DFT-HSE06 gives ZnC4O4 (space group I-4) a computed direct band gap of 3.95 eV.
DFT-HSE06 gives Li2ZnTi3O8 (space group R3m) a computed direct band gap of 4.09 eV.
r2SCAN+rVV10 gives NaCdP (space group P63/mmc) a computed direct band gap of 0.82 eV.
DFT-HSE06 gives LuBi2S4Cl (space group C2/m) a computed direct band gap of 2.81 eV.